Calculated properties

amorphous InGaZnO4 of low density (5.53 g/cm³), Ga atom (bonded to 4 O; 2.87 Å from the defect) at interstitial H (charge +1; as a hydroxyl; nearest metals Zn at 2.5 Å, In at 2.6 Å, In at 2.6 Å, In at 2.7 Å and Ga at 2.9 Å)
functional: r2SCAN meta-GGA
remark: such values missed their lab check; a learned potential made the glass
quadrupole coupling C_Q of ⁷¹Ga: 15.2 MHz
field-gradient asymmetry η: 0.65